r2SCAN+rVV10 gives single Sr atom on a freestanding h-BN sheet, one layer thick, with a divacancy (in its adsorbed configuration) a Bader charge of Sr of 1.51 e, a Hirshfeld moment on Sr of 0.00 μ_B, a total magnetisation of 0 μ_B, a nearest-neighbour Sr–N distance of 2.27 Å and a nearest-neighbour Sr–B distance of 2.93 Å.